Sc2Ni2In (P4/mbm, tetragonal) | DFT (r2SCAN) | density: 6.34 g/cm³ | energy above competing phases: 14 meV/atom | cohesive energy: 4.48 eV/atom | states at Fermi level: 0.52 per eV per atom
InSnF3 (Pnma, orthorhombic) | optB86b-vdW | density: 5.59 g/cm³
Ba2Ag6S5 (P-1) | r2SCAN+rVV10 | density: 6.08 g/cm³ | energy above competing phases: 25 meV/atom | cohesive energy: 3.81 eV/atom
RbKSi2H6 (R-3m, rhombohedral) | DFT (PBE) | density: 1.53 g/cm³ | energy above competing phases: 17 meV/atom | cohesive energy: 2.56 eV/atom
Bi3ReO8 (I2_13, cubic) | DFT (r2SCAN) | density: 8.05 g/cm³ | energy above competing phases: -69 meV/atom | cohesive energy: 4.63 eV/atom
Ca3Mg4Si4 (I4/mmm, tetragonal) | DFT (r2SCAN) | density: 2.22 g/cm³ | energy above competing phases: 36 meV/atom | cohesive energy: 3.29 eV/atom | states at Fermi level: 0.22 per eV per atom
Pb2CdO2Cl2 (C2/m, monoclinic) | r2SCAN+rVV10 | density: 6.99 g/cm³ | energy above competing phases: -33 meV/atom | cohesive energy: 3.70 eV/atom
cubic SrF2 (Fm-3m) | DFT (r2SCAN) | density: 4.30 g/cm³ | energy above competing phases: -872 meV/atom | cohesive energy: 5.42 eV/atom; vs lab value: density = 4.24 g/cm³ (293 K), cohesive energy = 5.28 eV per atom (heats of formation)
palladous sulfate (C2/c, monoclinic) | DFT (r2SCAN) | density: 3.95 g/cm³ | energy above competing phases: 9 meV/atom | cohesive energy: 4.13 eV/atom
La2OsSiAs (P4/nmm) | DFT (r2SCAN) | density: 7.52 g/cm³ | energy above competing phases: 9 meV/atom | cohesive energy: 5.85 eV/atom | states at Fermi level: 0.42 per eV per atom
CsK2BN2 (I4/mmm, tetragonal) | DFT (r2SCAN) | density: 3.28 g/cm³ | energy above competing phases: -15 meV/atom | cohesive energy: 3.59 eV/atom
silicon(IV) sulfide (C2, monoclinic) | DFT (r2SCAN) | density: 1.58 g/cm³ | energy above competing phases: 42 meV/atom | cohesive energy: 4.24 eV/atom; vs lab value: SiS2 (Ibam): density = 2020 kg/m³ (298 K), cohesive energy = 4.21 eV per atom (heats of formation)
RhPdCuSn (F-43m, cubic) | DFT (r2SCAN) | density: 10.87 g/cm³ | energy above competing phases: 22 meV/atom | cohesive energy: 4.53 eV/atom | states at Fermi level: 0.58 per eV per atom
palladium(IV) oxide (Pnnm, orthorhombic) | DFT (r2SCAN) | density: 7.33 g/cm³ | cohesive energy: 3.71 eV/atom; vs lab value: PdO2 (rutile, P42/mnm): density = 7.44 g/cm³ (powder, pycnometric)
Cd2Al2S5 (P-4, tetragonal) | r2SCAN+rVV10 | density: 3.51 g/cm³ | energy above competing phases: 48 meV/atom | cohesive energy: 3.86 eV/atom
ε-Fe2N-type tungsten hemicarbide | DFT (r2SCAN) | density: 16.86 g/cm³ | energy above competing phases: 127 meV/atom | cohesive energy: 7.84 eV/atom | states at Fermi level: 0.54 per eV per atom; vs lab value: W2C (hexagonal): cohesive energy = 8.44 eV per atom (atomization energy from thermochemical data at 298 K); W2C (phase not stated): density = 17.15 g/cm³ (given as specific gravity)
LaIr3Si2 (P6/mmm, hexagonal) | r2SCAN+rVV10 | density: 12.82 g/cm³ | cohesive energy: 7.11 eV/atom | states at Fermi level: 0.30 per eV per atom
TaCo2Ni (R-3m, rhombohedral) | DFT (r2SCAN) | density: 12.54 g/cm³ | energy above competing phases: 0 meV/atom | cohesive energy: 5.70 eV/atom | states at Fermi level: 0.46 per eV per atom
TcAl6 (Cmcm, orthorhombic) | DFT (r2SCAN) | density: 3.88 g/cm³ | energy above competing phases: 14 meV/atom | cohesive energy: 4.25 eV/atom | states at Fermi level: 0.22 per eV per atom; vs lab value: density = 3.83 g/cm³ (X-ray)
YAuTe (F-43m) | r2SCAN+rVV10 | density: 7.82 g/cm³ | cohesive energy: 4.51 eV/atom
ScRuGe (P-62m, hexagonal) | DFT (r2SCAN) | density: 7.51 g/cm³ | cohesive energy: 5.58 eV/atom | states at Fermi level: 0.276 per eV per atom
KNaHgO2 (P4/nmm, tetragonal) | DFT (r2SCAN) | density: 4.64 g/cm³ | energy above competing phases: 20 meV/atom | cohesive energy: 2.80 eV/atom
TbPtSn (Pnma, orthorhombic) | DFT (r2SCAN) | density: 11.95 g/cm³ | energy above competing phases: 20 meV/atom | states at Fermi level: 0.45 per eV per atom
Ca3NiCu2 (Cmcm, orthorhombic) | DFT (PBE) | density: 3.63 g/cm³ | energy above competing phases: 6 meV/atom | cohesive energy: 3.07 eV/atom | states at Fermi level: 0.55 per eV per atom